DFT results

Q: What does SevenNet-l3i5 (machine-learned potential) give for Ni$_{2}$PdVGe$_{2}$ [P4mm, no. 99]?
A: The volume is 14 Å³/atom.

Task: estimate the PBEsol result for Cr$_{2}$WSi$_{6}$ [C222, no. 21].
Answer: volume 12 Å³/atom